Calculations on the thallium silver selenide TlAgSe (space group Pnma, No. 62) with DFT (r2SCAN) yield a ρ_calc of 8.74 g/cm³, an energy above the convex hull of competing phases of -9 meV per atom and a crystal binding energy relative to isolated atoms of 2.81 eV/atom. Measurements on it find a density of 8.93 g/cm³ (TiNiSi type, X-ray diffraction).
Calculations on ordered Hg₀.₅Cd₀.₅Se (space group Pna2₁, No. 33) with r²SCAN+rVV10 yield a formation energy per atom of -0.47 eV/atom.
With r²SCAN+rVV10, we obtain for TlInSeS (space group P6₃mc, No. 186) a cell volume per atom of 25.1 Å³/atom.
Calculations on TlAg2O3 (space group C2/m) with DFT (r2SCAN) yield a formation energy per atom of -0.38 eV/atom.
With r²SCAN+rVV10, we obtain for Cu2Mg5F12 (space group C2/m) a ρ_calc of 3.80 g/cm³, an energy above the convex hull of competing phases of 52 meV per atom and a crystal binding energy relative to isolated atoms of 4.77 eV/atom.
Calculations on the Li-Mg-Au-Sn compound LiMgAuSn (space group F4̄3m, No. 216) with DFT (r2SCAN) yield a formation energy per atom of -0.32 eV/atom.
With r²SCAN+U, we obtain for rubidium niobate (space group R3m, No. 160) a formation energy per atom of -2.79 eV/atom.
Calculations on the Mn-Fe-Ir compound Mn₃FeIr₆ (space group P4/mmm, No. 123) with DFT (r2SCAN) yield a net magnetization of 0.30 μB/atom.
With DFT-PBE, we obtain for Ba3Tm4O9 (space group R32) a ρ_calc of 7.67 g/cm³ and an energy above the convex hull of competing phases of 1 meV per atom.
With DFT-PBE, we obtain for Na3ICl2 (space group C2/c) a formation energy per atom of -1.61 eV/atom.
With rev-vdW-DF2, we obtain for BaTeBr₆ (space group R3̄, No. 148) a cell volume per atom of 31.9 Å³/atom.
With r²SCAN+rVV10, we obtain for AuSBr7 (space group Cm) a ρ_calc of 4.48 g/cm³, an energy above the convex hull of competing phases of 31 meV per atom and a crystal binding energy relative to isolated atoms of 1.99 eV/atom.